Computed values

According to r2SCAN meta-GGA, Ca2 Fe1 Rh2 in Immm, #71 has a log moment slope with log volume of 0.37 and a hydrostatic bulk modulus of 82.9 GPa.
According to r²SCAN+rVV10, Ca1 La2 N1 in R3m, #160 has a log moment slope with log volume of 0.15 and a hydrostatic bulk modulus of 37.7 GPa.
According to r2SCAN meta-GGA, Ba8SrPd4 in C2/m has a log moment slope with log volume of -3.64 and a hydrostatic bulk modulus of 15.4 GPa.
At the r2SCAN meta-GGA level, Ba2 Ir1 Sr8 in C2/m, #12 shows a log moment slope with log volume of 0.06 and a hydrostatic bulk modulus of 10.4 GPa.
According to r2SCAN meta-GGA, Al1 Co2 Ga1 Ir2 Ti2 in P-4m2, #115 has a log moment slope with log volume of 1.18 and a hydrostatic bulk modulus of 209 GPa.
According to r2SCAN meta-GGA, La1 Mn2 Si3 in Cmcm, #63 has a log moment slope with log volume of 1.84 and a hydrostatic bulk modulus of 104 GPa.
At the r2SCAN meta-GGA level, Fe2NiPdN in P4/mmm shows a log moment slope with log volume of 0.28 and a hydrostatic bulk modulus of 205 GPa.
According to r2SCAN meta-GGA, Ba2 Cu2 La1 O8 V1 in P4/mmm, #123 has a log moment slope with log volume of 0.60 and a hydrostatic bulk modulus of 131 GPa.